DFT results

| crystal | space group | method | surface energy [J/m²] |
|---|---|---|---|
| Ga3AlP4 (001) | I-42m | DFT-r2SCAN | 1.24 |
| Gd2ZrO5 (102) | Pnma | DFT-r2SCAN | 1.12 |